DFT results

AlZr3N4 (space group Pm-3m); r2SCAN+rVV10; incompressibility 247 GPa
La2(CN2)3 (space group C2/m); DFT-r2SCAN; incompressibility 89 GPa
ordered Mg0.75Hg0.25Te (space group I-42m); DFT-r2SCAN; incompressibility 38 GPa
LiZn2GaSe4 (space group I-42m); DFT-r2SCAN; incompressibility 52 GPa
SrHfN2 (space group P4/nmm); DFT-r2SCAN; incompressibility 122 GPa
TmCu4Al7O16 (space group P2/m); r2SCAN+U; incompressibility 188 GPa
Ca3Mo2O7 (space group Cmc21); DFT-r2SCAN; incompressibility 157 GPa
FeSiO3 (space group C2/c); r2SCAN+U; incompressibility 83 GPa [lab value: bulk modulus 113 GPa (clinoferrosilite, C2/c, single crystal, isothermal, third-order Birch-Murnaghan fit, high-pressure phase extrapolated to zero pressure, high-pressure single-crystal XRD)]
TmPdGa2 (space group Cmcm); DFT-r2SCAN; incompressibility 113 GPa
TlAsSe3 (space group P21); r2SCAN+rVV10; incompressibility 22 GPa
HfIr (space group P21/m); DFT-r2SCAN; incompressibility 202 GPa
CoRu3In (space group Cm); DFT-r2SCAN; incompressibility 193 GPa
NaCa2Si3O8(OH) (space group P-1); DFT-r2SCAN; incompressibility 93 GPa
B-type Sc2O3; DFT-r2SCAN; incompressibility 190 GPa [lab value: Sc2O3 (Ia-3): bulk modulus 154 GPa]
ZrNI (space group R-3m); r2SCAN+rVV10; incompressibility 51 GPa
Lu2SI2 (space group R-3m); r2SCAN+rVV10; incompressibility 34 GPa